Computed values

alpha-alumina (R-3c, #167), Fe_Al, charge q = 0, 2S = 5, n_def = 1×10²⁰ cm⁻³, direction-averaged by r2SCAN + T-matrix and Boltzmann transport (remark: this method missed its lab check; leaves out scattering by the defect's spin or reorientation) → lattice thermal conductivity at 300 K (free paths limited by boundaries to 20 nm) 12.1 W/(m K), lattice thermal conductivity at 300 K (free paths limited by boundaries to 100 nm) 19.7 W/(m K), lattice thermal conductivity at 300 K (free paths limited by boundaries to 1000 nm) 29.0 W/(m K)
2×1 reconstruction of the clean Si(001) surface, reaction AsH3(g) → AsH2* + H* (dissociative adsorption; AsH2 goes to the Si atom and H to the Sn atom) at the two atoms of one dimer (bare Si and bare Sn), 2.36 nm² supercell by transition-state theory on rev-vdW-DF2//r2SCAN+rVV10 (remark: r2SCAN+rVV10 missed its lab check on barriers; a lower path may exist) → log10 of the rate of crossing the barrier in s⁻¹ (from the gas at 1 Torr, per free site, 400 °C) 2.3, log10 of the rate of crossing the barrier in s⁻¹ (from the gas at 1 Torr, per free site, 600 °C) 2.3, log10 of the rate of crossing the barrier in s⁻¹ (from the gas at 1 Torr, per free site, 800 °C) 2.4, log10 of the rate of crossing the barrier in s⁻¹ (from the gas at 1 Torr, per free site, 1000 °C) 2.5, log10 of the rate constant of crossing the barrier in s⁻¹ (from the adsorbed state, 400 °C) 6.3, log10 of the rate constant of crossing the barrier in s⁻¹ (from the adsorbed state, 600 °C) 7.8
Si-C bond-breaking step in wet etching of low-k OSG (modeled by the SiF3-CH3 cluster) by aqueous F⁻, associative attack at 1 molar etchant, with 2 more water molecules included explicitly by LC-ωPBE-D3(BJ)/SMD//B3LYP-D4 (remark: this method missed its lab check) → Gibbs energy barrier at 25 °C (largest rise from the reactants or any minimum reached first) 127.2 kJ/mol, log10 of the Eyring rate per bond in s⁻¹ (25 °C, 1 mol/L of etchant) -9.5
gas-phase dissociative ionization e⁻ + AlMe3 → AlMe2⁺ + CH3 + 2 e⁻ by CCSD(T)//ωB97X-D3(BJ) (remark: not checked against measurements) → thermochemical threshold energy at 0 K 9.71 eV
gas-phase reaction LaCl2(OiPr) → LaCl2 + OiPr by a collision-limit estimate on PBE0-D3(BJ) (remark: not checked against measurements) → log10 of an upper bound on the high-pressure rate constant in s⁻¹ (200 °C) -34.5, log10 of an upper bound on the high-pressure rate constant in s⁻¹ (300 °C) -25.2, log10 of an upper bound on the high-pressure rate constant in s⁻¹ (400 °C) -18.6
(0001) surface of β-Si3N4 terminated by NH2 (6.0 nm⁻²) and NH (6.0 nm⁻²), etch step (*N)2SiF2 + MeOH(g) → (*N)SiF2(OCH3) + *NH (MeOH breaking the Si-N back bond; once the site has reacted with 1 HF; the site also has a dative bond to *NH2), cell area 1.50 nm² by HSE06-D3(BJ)//r2SCAN+rVV10 with a ωB97M-V cluster correction (remark: r2SCAN+rVV10 missed its lab check on barriers; other bonds change too) → reverse barrier 2.43 eV
orthorhombic tantalum(V) nitride, Ti_i by DD-RSH-CAM (remark: a lower state may be missing; this method missed its lab check on levels) → zero phonon line (hole capture at charge +3) 1.39 eV, relaxation energy (hole capture at charge +3) 0.77 eV, mean phonon energy (hole capture at charge +3) 53 meV, lower bound on the Huang Rhys factor (hole capture at charge +3) 14.5, classical barrier to nonradiative capture (hole capture at charge +3) 0.13 eV, emission peak if radiative (hole capture at charge +3) 0.62 eV
IGZO (P2/m, #10), N_O, Ga and Zn ordered in rows, charge 0, spin 1/2, on the O site with 2 Ga and 2 Zn at a mean 2.03 Å, about Cs symmetry, nucleus: Zn with 4 O at 1.95 to 1.99 Å, 2.5 Å from the atom with the most spin by DD-PBE0 on HSE06 geometries → quadrupole coupling eQVzz/h of ⁶⁷Zn -6.05 MHz, net spin on the atom (in its Voronoi cell) 0.019 electrons
the gas-phase dissociative ionization e⁻ + IrI(CO) → IrI⁺ + CO + 2 e⁻ by ωB97M-V//ωB97X-D3(BJ) (remark: not checked against measurements; a ground state's spin is unsure) → thermochemical threshold energy at 0 K 10.89 eV
amorphous In-Ga-Zn-O (In:Ga:Zn = 2:1:3), In atom (neighbours O at 2.07, 2.08, 2.15, 2.18 and 2.25 Å; nearest metal Zn at 2.97 Å; 4.83 Å from the defect) at an O vacancy (charge +1; the missing O was bonded to 1 In and 2 Zn; nearest metals Zn at 1.6 Å, In at 2.0 Å, Zn at 2.5 Å, Zn at 3.3 Å and Zn at 3.4 Å) by LAK on r2SCAN geometries (remark: a learned potential made the glass; the structure isn't a minimum in HSE06; it may ionize in a larger cell; this form is never the stable one in HSE06) → net s spin on the atom (in its PAW sphere) 0.003 electrons, net p spin on the atom (in its PAW sphere) 0.001 electrons, net d spin on the atom (in its PAW sphere) 0.000 electrons
aqueous-phase conversion of [Cu(NO3)(H2O)5]⁺ to [Cu(NO3)(OH)(H2O)3] with release of H2O and H⁺, ligand, in any protonation state: nitrate by PBE0-D3(BJ)/SMD//B3LYP-D4 with no outer waters and a literature proton hydration energy (remark: the same calculation in ωB97M-V/SMD missed its lab check; the method's mean absolute error on like measurements is 4.1 log units) → pKa at 25 °C 6.1
Mg-doped m-HfO2 (P21/c), 3.12 cat% Mg, with 1.56% compensating O vacancies, in-plane cell vectors of the polar phase's (001) plane scaled by +2% biaxial strain, own orientation of lowest energy, one special quasi-random Hf31MgO63 cell by DFT (PBEsol) (remark: not checked against measurements) → shortest edge of the pseudocubic cell 5.116 Å, middle edge of the pseudocubic cell 5.117 Å, longest edge of the pseudocubic cell 5.325 Å
unsupported 4-cation-layer HfO2 (100) slab cleaved from the tetragonal P42/nmc phase, indices based on a 3.6 × 3.6 × 5.2 Å unit cell, bare surfaces by r2SCAN+rVV10 (remark: not checked against measurements; the film left that phase as it relaxed, and what it became depends on the search) → mean bond length of O bound to 3 cations (at the surface) 2.13 Å, mean Bader charge of O bound to 3 cations (at the surface) -1.31 e
gas-phase dissociative electron attachment e⁻ + InHMeCl → InMeCl⁻ + H by B2GP-PLYP-D3(BJ)//ωB97X-D3(BJ) (remark: not checked against measurements) → thermochemical threshold energy at 0 K 0.68 eV
decomposition of surface-bound CH3CH2OH to surface-bound CH3CHOH and hydrogen adatom on W(110) by rev-vdW-DF2 (remark: this method missed its lab check) → activation barrier from the adsorbed reactant 0.66 eV, energy of the transition state relative to the gas-phase reactant -0.30 eV
Mo(110), with half a layer of O in threefold hollows (2×1), surface Mo atom (bonded to 2 O and 10 Mo, and to S of the adsorbate; 1.0 Å below the adsorbate-free surface's top heavy atom) beside intact adsorbed HexSH, coverage 0.89 per nm² by r2SCAN on r2SCAN+rVV10 geometries (remark: at best metastable, as a reacted form is lower) → Bader charge of Mo (ground state) 0.70 e, Bader charge of Mo (with the core hole, counting its charge) 0.23 e
F⁻ attack on a Zr(OH)3-OZr(OH)3 cluster representing ZrO2 with Zr–O bond rupture in aqueous medium, 3 extra explicit H2O, [etchant] = 1 M, incoming ligand coordinates to the metal first by ωB97M-V/SMD//B3LYP-D4 (remark: this method missed its lab check; includes the metal's uptake of water; the metal may hold too few waters; forms with a further bridge, which can be much lower, were left out) → Gibbs energy of the reactant complex relative to the separated reactants (25 °C) -29.8 kJ/mol, Gibbs energy of the first transition state relative to the separated reactants (Zr-F forms, 25 °C) -0.1 kJ/mol, Gibbs energy of the intermediate relative to the separated reactants (with the bond whole and a new group other than water on the metal, 25 °C) -82.3 kJ/mol, Gibbs energy of the second transition state relative to the separated reactants (Zr-O breaks, 25 °C) -28.7 kJ/mol, Gibbs energy of the product complex relative to the separated reactants (25 °C) -59.0 kJ/mol
aqueous [Fe(C2H4NO2)(H2O)4]⁺, octahedral, quintet, ligand bound by 1 amine N and 1 carboxyl O; ligand, in any protonation state: glycinate by ωB97M-V/SMD//B3LYP-D4 with 12 explicit outer waters → total intrinsic atomic orbital charge on the outer waters 0.23 e
gaseous AlH3(N(CH3)3) by PBE0-D3(BJ) → dipole moment 5.14 D, HOMO energy -7.35 eV, calculated HOMO-LUMO gap 6.91 eV, zero-point energy 377.9 kJ/mol, standard entropy at 298 K 344 J/(mol K)
gaseous Mo(Me-amd)2, name: bis(N,N'-dimethylacetamidinato)molybdenum by ωB97X-D3(BJ) → Hirshfeld charge on the Mo atom 0.44 e, Hirshfeld charge on each N,N'-dimethylacetamidinato ligand -0.22 e, Hirshfeld spin population on the Mo atom 3.56, Hirshfeld spin population on each N,N'-dimethylacetamidinato ligand 0.22
monoclinic (P21/c) HfO2 with Zr on 50% of the cation sites, stress-free, one quasi-random Hf16Zr16O64 cell by r2SCAN meta-GGA (remark: not checked against measurements) → mean optical permittivity 4.70
bare Ru(0001), (ethylcyclopentadienyl)(pyrrolyl)ruthenium adsorbed on a full inhibitor layer of aniline (bound by aniline → C6H6N* + ½ H2; 1.9 per nm²), 1.57 nm² cell by optB88-vdW//r2SCAN+rVV10 (remark: not checked against measurements; the inhibitors move aside, over an unknown barrier) → molecular adsorption energy (negative if bound) -1.72 eV
gas-phase reaction ZrCp2Cl2 → ZrCpCl2 + Cp by ωB97M-V//PBE0-D3(BJ) (remark: not checked against measurements) → bond dissociation enthalpy at 298 K 370.3 kJ/mol, Gibbs energy of reaction at 298 K and 1 bar 304 kJ/mol, Gibbs energy of reaction at 500 K and 1 bar 260 kJ/mol, Gibbs energy of reaction at 700 K and 1 bar 217 kJ/mol
Ru(CO)5/Al(CH3)3 thermal ALD of RuAl (Ru(CO)5 dosed first) on Al-terminated RuAl(100), doses: 10 Pa for 2 s then 100 Pa for 10 s, with 5 s purges by a mean-field microkinetic model on r2SCAN+rVV10//rev-vdW-DF2 (worse than guessing on published processes) (remark: this model missed its lab check; growth from the precursor alone may be false; the model has no sink for the precursor's carbon, so any that stays limits growth; the cycles deposit an excess of the co-reactant's metal, with solid C favoured; the co-reactant alone keeps depositing its own metal) → net Al growth per cycle (400 °C) 6.7 atoms/nm², net Ru growth per cycle (400 °C) 0.00 atoms/nm²
silanol-terminated SiO2 (α-cristobalite, (101) face) with 4.9 single ≡Si–OH sites per nm², Al atom (in C2H7AlN; bonded to N and C, and to 2 O of the surface) of the adsorbed product of the step O-AlEt2* + NH3 → O-AlEt(NH2)* + C2H6 (earlier: AlEt3 monomer binds at O-H and loses Et as C2H6), surface concentration Γ = 0.61 nm⁻² by r2SCAN+rVV10 (remark: the product may have lower forms) → bond length Al-N 1.85 Å, bond length Al-C 1.95 Å, shortest bond length Al-O (to the surface) 1.73 Å, longest bond length Al-O (to the surface) 1.99 Å, height above the adsorbate-free surface's top heavy atom 0.9 Å
hafnium monosilicide (101) surface (Pnma, #62), outer planes as cut: Si/Si/HfSi/Hf at depths of 0.0/0.8/1.2/2.3 Å, axes: 6.9 × 3.8 × 5.2 Å by rev-vdW-DF2 (remark: not checked against measurements) → surface energy (at mid-range chemical potentials) 2.2 J/m2, surface energy (Si-poor limit) 2.4 J/m2, surface energy (Si-rich limit) 2.0 J/m2
the reaction Cl2* → 2 Cl* on Si-terminated CoSi2(111) by optB88-vdW//rev-vdW-DF2 (remark: the same calculation in rev-vdW-DF2 missed its lab check; no saddle, as the path falls straight to the products; a reactant or product has no intact minimum) → energy of the proposed path's top relative to the gas-phase reactant -0.46 eV
amorphous In-Zn oxide (In:Zn = 5:1), O atom (bonded to 3 In at 2.05 to 2.11 Å), defect-free, quenched sample 2 by r2SCAN meta-GGA (remark: such values missed their lab check; a learned potential made the glass) → quadrupole coupling C_Q of ¹⁷O 5.41 MHz, field-gradient asymmetry η 0.17
silicon, Fe_i-H_i pair, charge +2, spin 3/2, about Cs symmetry, nucleus: Si with 4 Si at 2.35 to 2.41 Å and 1 Fe at 2.77 Å, 2.77 Å from the atom with the most spin, mean of 2 alike by DD-PBE0 on HSE06 geometries → net spin on the atom (in its Voronoi cell) -0.002 electrons
gaseous B(OH)3, name: trihydroxyborane by ωB97X-D3(BJ) → zero-point energy 1.342 eV, lowest harmonic wavenumber 428 cm-1, highest harmonic wavenumber 3903 cm-1
TiCl(ads) → Ti(ads) + Cl(ads) on γ-TiAl(110) (Al-terminated) by harmonic transition-state theory on rev-vdW-DF2 (remark: this method missed its lab check on barriers) → log10 of the forward rate constant in s⁻¹ (200 °C) 2.1, log10 of the forward rate constant in s⁻¹ (300 °C) 3.9, log10 of the forward rate constant in s⁻¹ (400 °C) 5.1, log10 of the backward rate constant in s⁻¹ (300 °C, per site at unit coverages) 11.9
Er-doped m-HfO2 (P21/c), 6.25 cat% Er, with 1.56% compensating O vacancies, in-plane cell vectors of the polar phase's (111) plane scaled by -2% biaxial strain, own orientation of lowest energy, one special quasi-random Hf30Er2O63 cell by r2SCAN+rVV10 (remark: the monoclinic phase is strongly distorted) → mean Born effective charge of Er 3.88 e, mean Born effective charge of Hf 5.14 e, mean Born effective charge of O -2.57 e